Calculated properties

We ran PBE+U on MnFeCr4O8 (Imm2) and found that its volume is 11.2 Å³ per atom.